DFT results

We ran r2SCAN on SrNi2Al9 (P6/mmm) and found that its calculated band gap is 0.00 eV.